Simulation summary

a vacuum-separated HfO2 (001) slab containing 3 cation planes and constructed from the non-centrosymmetric orthorhombic structure (space group Pca2_1) (P ∥ c, 1×2 cell, 1 O²⁻ moved (P− face → P+ face) per 52 Å²) was studied in HSE06 on r2SCAN+rVV10 geometries (remark: not checked against measurements), where its bulk energy of the parent phase with respect to monoclinic P21/c bulk equals 72.4 meV per cation.